Q: What does r²SCAN+rVV10 give for Rb7K2Pt2C4I5 (P21/m)?
A: The density is 3.92 g/cm³ and the ΔE vs. competing phases is 19 meV/atom.

Task: estimate the DFT-r2SCAN result for Be2Si (Fm-3m).
Answer: calculated E_gap 0.00 eV

Task: estimate the DFT-r2SCAN result for Ag3RhHfO5 (C2/m).
Answer: average volume per atom 14.7 Å3/atom

Q: What does r²SCAN+U give for Ag2MoO5 (I41/a)?
A: The enthalpy of formation is -1.04 eV per atom.

Task: estimate the r²SCAN+rVV10 result for NbPSe (R-3m).
Answer: density 5.56 g/cm³, cohesive energy 5.15 eV per atom and DOS at the Fermi level 0.423 per eV per atom

Experiment gives MnO (Fm-3m) an ordered moment of 5 μB (for Mn, neutron diffraction).
Task: estimate the DFT-HSE06 result for NiAs-type manganese(II) oxide (P63/mmc).
Answer: largest atom-resolved magnetic moment 4.23 μ_B, magnetization 0.00 T and energy by which FM order is favored over the best competing order -153 meV per magnetic atom

Q: What does r²SCAN+rVV10 give for the (201) surface plane of Cu2MgSnS4 (copper magnesium tin sulfide) (Pm)?
A: The surface energy γ is 0.59 J/m².

Task: estimate the r²SCAN+rVV10 result for TlPb3Se3I (Pm-3m).
Answer: calculated E_gap 0.00 eV

Task: estimate the DFT-r2SCAN result for NiAl3SiN5 (P42mc).
Answer: enthalpy of formation -1.16 eV per atom

Task: estimate the DFT-HSE06 result for Bi2TeO6 (Cmce).
Answer: calculated direct band gap 2.86 eV

Q: What does DFT-r2SCAN give for Ca3TiO5 (Pnma)?
A: The average volume per atom is 13.5 Å3/atom.

Measurements on CoSe2 (Pa-3) find a density of 7.1618 g/cm³ (300 K).
Task: estimate the DFT-r2SCAN result for CoSe2 (Pnma).
Answer: density 6.89 g/cm³, ΔE vs. competing phases 24 meV/atom, cohesive energy 3.57 eV per atom and DOS at the Fermi level 0.36 per eV per atom

Task: estimate the DFT-r2SCAN result for NiIr (R-3m).
Answer: weight gain in the first step of sulfur uptake 8.5 %

Task: estimate the DFT-r2SCAN result for the CoNiB(112) surface (P4/mbm).
Answer: surface energy γ 2.64 J/m²

Task: estimate the DFT-r2SCAN result for Sr7Ga4HfTa4O24 (P1).
Answer: enthalpy of formation -3.03 eV per atom

Task: estimate the DFT-r2SCAN result for TiTa2AgZnSn2Ge (Pbcm).
Answer: average volume per atom 18.7 Å3/atom

Task: estimate the DFT-r2SCAN result for LiAg4Fe3F14 (R-3m).
Answer: enthalpy of formation -2.14 eV per atom

Task: estimate the DFT-r2SCAN result for VCr3B8 (R-3m).
Answer: enthalpy of formation -0.42 eV per atom

Task: estimate the DFT-r2SCAN result for Cu3SiO3 (P1).
Answer: enthalpy of formation -1.44 eV per atom

Q: What does DFT-r2SCAN give for Heusler Rh2MnSi?
A: The G is 74 GPa and the tensile modulus is 200 GPa.

Task: estimate the DFT-r2SCAN result for Ca3Zn2S5 (Pmn21).
Answer: enthalpy of formation -1.84 eV per atom

Q: What does DFT-r2SCAN give for Fe2OsAl (P42/mmc)?
A: The G is 89 GPa and the tensile modulus is 235 GPa.

Task: estimate the r²SCAN+rVV10 result for Ca3IrO5 (Pmma).
Answer: average volume per atom 14.0 Å3/atom

Q: What does r²SCAN+U give for SrCo2GeO6 (P63/m)?
A: The density is 5.09 g/cm³ and the ΔE vs. competing phases is -17 meV/atom.